ordered Rb0.5K0.5N3 (I422, tetragonal) was studied in HSE06, where its computed direct band gap equals 5.53 eV and its bandgap calculated with spin–orbit coupling (SOC) equals 5.53 eV.
Sn4GeSe6 (Cc, monoclinic) was studied in r²SCAN+rVV10, where its per-atom electron population of the occupied Sn(5s) states equals 1.9, its normalized first moment of the occupied Sn 5s projected density of states about the VBM equals -5.92 eV, its per-atom electron population of the occupied Sn(5p) states equals 1.8, its per-atom electron population of the occupied Ge(4s) states equals 1.3, its normalized first moment of the occupied Ge 4s projected density of states about the VBM equals -10.33 eV and its per-atom electron population of the occupied Ge(4p) states equals 2.3.
Ca2MgPd3Al4 (P-4m2) was studied in r2SCAN, where its spectral width of the hyperbolic regime equals 0.00 eV and its mean ε2 over 800–2500 nm (interband only, no Drude term) equals 39.
Ca8Rh3Ag2 (Cmmm, orthorhombic) was studied in r2SCAN, where its volume-normalized absorption cross section of a small nanosphere in water (400–700 nm) equals 35 μm²/μm³ and its volume-normalized absorption cross section of a small nanosphere in water (700–1350 nm) equals 5.5 μm²/μm³.
HfPt7 (I4/mmm) was studied in r2SCAN, where its bare plasma frequency ω_pl equals 3.99 eV, its square root of the mean-square Fermi velocity equals 3.19 ×10⁵ m/s, its figure of merit ρ_0λ equals 12.3 ×10⁻¹⁶ Ω m², its ħω_p,min equals 2.66 eV, its maximum plasma energy ħω_p equals 4.51 eV and its ρ_0λ along the best axis equals 10.1 ×10⁻¹⁶ Ω m².
La4Cu3MoO12 (P21/m, monoclinic) was studied in r2SCAN, where its T_CW equals -235 K.
Within r2SCAN, La4AlSn3 (Pmm2, orthorhombic) is found to have a C11 of 99.4 GPa, a C12 of 47.0 GPa, a C13 of 24.5 GPa, a C22 of 85.1 GPa, a C23 of 36.3 GPa and a C33 of 114 GPa.
MgSb4Te7 (P-3m1) was studied in r²SCAN+rVV10, where its dE_g/dP equals -115 meV/GPa, its computed hydrostatic deformation potential of the gap (dE_g/dlnV) equals 3.49 eV, its computed slope of the minimum direct gap vs. ln(V/V_0) equals 3.49 eV and its bulk modulus of elasticity equals 30.3 GPa.
Within r2SCAN, ZrCrSi (I4/mmm) is found to have a bare intraband plasma frequency ħω_p of 3.39 eV, a lowest of the three principal unscreened plasma energies of 2.42 eV, an energy of the lowest-lying plasmon of 17.66 eV, a fraction of incident sunlight absorbed by an opaque specimen of 47 %, a luminous transmittance of a 10 nm thick film of 26 % and a spectral width of the hyperbolic regime of 0.00 eV.
Lu5Re2C7 (Cmmm) was studied in r2SCAN, where its reflectance at 450 nm equals 45 %, its reflectance at 550 nm equals 40 %, its reflectance at 633 nm equals 42 % and its reflectance at 650 nm equals 42 %.
NaLaTeS (R-3m, rhombohedral) was studied in r²SCAN+rVV10, where its unsigned quadrupole coupling constant (QCC) of S equals 1.20 MHz and its highest nuclear quadrupole resonance frequency of sulfur equals 0.600 MHz.
LaNiAs2 (P4/nmm, tetragonal) was studied in r2SCAN, where its spectral width of the hyperbolic regime equals 0.00 eV and its mean ε2 over 800–2500 nm (interband only, no Drude term) equals 31.
Within r²SCAN+rVV10, Zr2TaTe6 (C2/m, monoclinic) is found to have an average volume per atom of 30 Å3/atom.
Within r2SCAN, KBOF2 (P21/c, monoclinic) is found to have an electron DOS effective mass of 0.60 m_e, an effective density of states in the conduction band at room temperature of 1.2e+19 cm^-3, an energy distance from the lowest conduction band to the next of 0.84 eV, a DOS effective mass m*_DOS (holes) of 24 m_e, a 300 K effective density of valence-band states N_V of 2.9e+21 cm^-3 and an energy offset between the first and second valence bands of 0.00 eV.
MoRh2Pt2 (C2/m, monoclinic) was studied in r2SCAN, where its bandgap calculated with spin–orbit coupling (SOC) equals 0.00 eV.
Within r²SCAN+rVV10, Sr2Cu (C2/m, monoclinic) (remark: metallic, and in good metals electrons carry most of the heat) is found to have a bulk-to-shear modulus ratio of 1.62, a longitudinal acoustic velocity of 2.96 km/s, a transverse acoustic velocity of 1.72 km/s, a Debye sound velocity v_D of 1.91 km/s, a Θ_D of 170 K and a theoretical minimum κ_L of 0.32 W/(m K).